Simulation summary

- Pt$_{5}$GaAs(001) (P4/mmm, #123): DFT-r2SCAN (remark: on (001), next to Pt) energy of the H$_{2}$S dissociation transition state with the r2SCAN functional -0.38 eV
- K$_{2}$CuAs (Cmcm, #63): the study of doping limits (r2SCAN, against HSE06's band edges) p-type dopability limit above the valence band edge -0.89 eV, n-type Fermi-level pinning position below the conduction band edge 0.22 eV
- Al$_{34}$(NH)$_{4}$(NH$_{2}$)N$_{31}$ (Cm, #8): DFT-r2SCAN net magnetization 0.0 μ_B/atom
- white tin (tin): r2SCAN+rVV10 ρ$_{calc}$ 7.26 g cm⁻³, cohesive energy E$_{c}$ 3.39 eV/atom, DOS at E$_{F}$ 0.429 per eV per atom [observed: density = 7.31 g/cm³ (white tin (tetragonal)), cohesive energy = 3.14 eV per atom (tetragonal)]
- K$_{7}$In$_{7}$Al$_{2}$S$_{16}$ (P1, #1): r2SCAN+rVV10 E$_{f}$ -1.2 eV/atom
- HgZnBr4 (I-4): r2SCAN+rVV10 net magnetization 0.0 μ_B/atom
- LiNbFeSi(110) (F$\bar{4}$3m, #216), nonmagnetic calculation: DFT-r2SCAN surface energy per unit area 2.2 J m-2
- CrB-type nickel monoboride(111), nonmagnetic calculation: RPBE vacuum work function 5.1 eV
- Ir6ZnGa5 (Immm), (100) surface: DFT-r2SCAN non-dissociative H$_{2}$O adsorption energy with the r2SCAN functional -0.37 eV
- Pa$_{2}$CuAu$_{3}$ (Fmmm, #69), neutral missing Cu atom (V$_{\mathrm{Cu}}$), in the copper-rich limit: DFT-PBEsol formation energy E$_{f}$ 1.3 eV
- BaCu$_{9}$Al$_{4}$ (Ima2, #46): DFT-r2SCAN E$_{f}$ -0.2 eV/atom
- Ta4MnSi3 (I4/mcm), (102) surface: DFT-r2SCAN vacuum work function 4.2 eV
- CaZnPbAs$_{2}$ (P$\bar{3}$m1, #164): DFT-HSE06 calculated energy gap 0.5 eV
- NpZr$_{2}$C$_{2}$N (P4/nmm, #129): DFT-PBEsol (remark: the magnetic order is undecided) net magnetization 0.0 μ_B/atom
- NdBN$_{3}$H$_{3}$ (P6$_{3}$/m, #176): TASK (remark: 4f levels left out) calculated energy gap 4.5 eV
- LiCa$_{2}$Si$_{3}$ (P6/mmm, #191): DFT-PBEsol ρ$_{calc}$ 2.32 g cm⁻³, DOS at E$_{F}$ 0.32 per eV per atom
- ZnInAlTiN$_{4}$ (Pc, #7): DFT-r2SCAN calculated energy gap 2.9 eV
- Nb$_{4}$CoAl$_{7}$ (P$\bar{3}$m1, #164): DFT-r2SCAN elastic shear modulus 118 GPa, E-modulus 283 GPa
- FeTaO$_{4}$ (iron(III) tantalate) (P2/c, #13): r2SCAN+U elastic shear modulus 89 GPa, E-modulus 235 GPa
- CuCrO$_{4}$ (copper(II) chromate) (Cmcm, #63): r2SCAN+U+rVV10 V/N 12 Å^3/atom
- PdAl$_{4}$F$_{15}$ (P$\bar{1}$, #2): DFT-r2SCAN V/N 11 Å^3/atom
- CuHf3V8O24 (P-1): DFT-HSE06 calculated energy gap 2.4 eV
- KCuZrS$_{3}$ (Cmcm, #63): the study of doping limits (r2SCAN+rVV10, against HSE06's band edges) p-type dopability limit above the valence band edge -0.59 eV, n-type Fermi-level pinning position below the conduction band edge -0.15 eV
- KAl$_{2}$PSe$_{2}$ (P$\bar{4}$m2, #115): DFT-r2SCAN elastic shear modulus 26 GPa, E-modulus 65 GPa
- BeAl$_{2}$SiN$_{4}$ (C222$_{1}$, #20): DFT-r2SCAN ρ$_{calc}$ 3.15 g cm⁻³, energy relative to competing phases 53 meV atom⁻¹, cohesive energy E$_{c}$ 5.81 eV/atom
- Lu$_{6}$CoV$_{5}$O$_{24}$ (I$\bar{4}$, #82): r2SCAN+U largest local moment 2.48 μ_B, net magnetization 0.00 T, E(lowest non-FM order) − E(FM) -25 meV per magnetic atom
- KCu$_{2}$NbS$_{4}$ (Ama2, #40), Zr-for-Nb substitution (Zr$_{\mathrm{Nb}}$): the study of a defect (r2SCAN, against HSE06's band edges) formation energy of the defect with the Fermi level at mid-gap, under growth conditions that favour it 0.76 eV
- Mg$_{3}$As$_{2}$ (magnesium arsenide) (I$\bar{4}$2d, #122): DD-r2SCANH with spin-orbit coupling calculated energy gap 2.3 eV [observed: Mg3As2 (cubic, Ia-3): band gap = 2.6 eV]
- α-AgVO3 (C2/c): DFT-HSE06 calculated energy gap 3.2 eV
- Ta$_{3}$Au$_{2}$C$_{2}$(10$\bar{1}$0) (P$\bar{3}$m1, #164): DFT-r2SCAN non-dissociative H$_{2}$O adsorption energy with the r2SCAN functional -0.98 eV
- Cd2TeS (I-42d): DFT-r2SCAN ρ$_{calc}$ 5.34 g cm⁻³, energy relative to competing phases 22 meV atom⁻¹, cohesive energy E$_{c}$ 2.51 eV/atom
- SnGaIn2HgP5 (C222_1, #20): r2SCAN+rVV10 E$_{f}$ -0.2 eV/atom